Simulation summary

With SevenNet-l3i5 (machine-learned potential), we obtain for neutral Ti_Ta (8-fold site) in MgTiTa2O8 in C2 (24-atom simulation cell, with respect to the elemental phases) a formation energy E_f of 2.02 eV.

With PBEsol, we obtain for neutral O_i in CaMg8Al4 in C2/m (26-atom simulation cell, with respect to the elemental phases) a formation energy E_f of -4.79 eV.

With PET-OMat-S (machine-learned potential), we obtain for a neutral Ga vacancy (site 2 of 7) in Ga7P3AsSb3 in P1 (42-atom cell, from the pure elements) a formation energy E_f of 2.18 eV.

Calculations on neutral Va_Co in CoCuAl in P3m1 (27-atom simulation cell, with respect to the elemental phases) with PBEsol yield a formation energy E_f of 1.27 eV.

Calculations on neutral Va_Se (site 1 of 4) in ordered Cd0.75Zn0.25Se in Pm (32-atom simulation cell, with respect to the elemental phases) with HSE06 (remark: doubtful: it includes the strain energy of another functional's geometry) yield a formation energy E_f of 2.88 eV.

Calculations on neutral Va_V (next to 6 Cr, 2 Ru and 6 V) in V4Cr3Ru in Pmmm (32-atom simulation cell, with respect to the elemental phases) with PBEsol yield a formation energy E_f of 4.06 eV.

Calculations on neutral Au_K (site 3 of 3) in RbK3Au2P2 in Pm (32-atom simulation cell, with respect to the elemental phases) with PET-OMat-S (machine-learned potential) yield a formation energy E_f of 0.97 eV.

With MACE-MPA-0 (machine-learned potential), we obtain for a neutral La-on-Rh antisite in La4Rh in I41/amd (30-atom cell, Rh-rich) a formation energy E_f of 3.98 eV.

Calculations on neutral Va_Se (next to 3 Li, 2 Mn and 1 Sc) in Li2ScMnSe4 in P2/m (32-atom simulation cell, with respect to the elemental phases) with r²SCAN yield a formation energy E_f of 1.08 eV.

Calculations on a neutral Pt vacancy (next to 4 Ag and 8 Pt) in ZrPt6Ag in P4/mmm (32-atom cell, from the pure elements) with MS2 (remark: doubtful: it includes the strain energy of another functional's geometry) yield a formation energy E_f of 1.84 eV.

Calculations on neutral Va_Ag (site 4 of 7) in PtPdAg14 in Amm2 (32-atom simulation cell, with respect to the elemental phases) with r²SCAN yield a formation energy E_f of 0.74 eV.

With r2SCAN+rVV10, we obtain for neutral Va_Sb (site 3 of 4) in SnGeSb4Te8 in Pm (28-atom simulation cell, with respect to the elemental phases) a formation energy E_f of 0.96 eV.

With PET-OMat-S (machine-learned potential), we obtain for neutral Va_As (site 2 of 2) in Ga3NAs2 in C2221 (24-atom simulation cell, with respect to the elemental phases) a formation energy E_f of 2.06 eV.

Calculations on neutral Mg_Te in Mg2TeO5 in C2/c (48-atom simulation cell, with respect to the elemental phases) with PET-OMat-S (machine-learned potential) yield a formation energy E_f of 3.41 eV.

With PET-OMat-S (machine-learned potential), we obtain for neutral Va_Mo (site 3 of 5) in WMo14Al in P4/mmm (32-atom simulation cell, with respect to the elemental phases) a formation energy E_f of 3.44 eV.

With PBEsol, we obtain for neutral Va_Mo (6-fold site) in Mo9NiSi6 in C2 (32-atom simulation cell, with respect to the elemental phases) a formation energy E_f of 0.67 eV.